With PBEsol+U, we obtain for Sr2ZrTiO6 in Pmm2 an energy per atom referenced to the P4/mmm structure of 0.00 meV per atom.

Calculations on Ba2ZrTiO6 in Fm-3m, No. 225 with GGA-PBEsol yield an energy per atom referenced to the P4/mmm structure of -18.15 meV per atom.